According to BLYP, hexagonal MoVSi (P-62m) has a theoretical band gap of 0.00 eV.
At the PBEsol+DMFT level, orthorhombic GaRuIn (Cmcm) shows a theoretical band gap of 0.00 eV.
According to PBEsol, tetragonal Ni4Pt5Co (P4/mmm) has a theoretical band gap of 0.00 eV.
At the LDA level, orthorhombic GaAuSe2 (Pna21) shows a theoretical band gap of 1.19 eV.